hybrid DFT (HSE06) predicts that Cs2TaOBrCl4 (I4mm) (remark: doubtful: it includes the strain energy of another functional's geometry) has an energy of mixing from Cs2TaOCl5 and Cs2TaOBr5 in the I4mm structure of -3.836 meV/atom.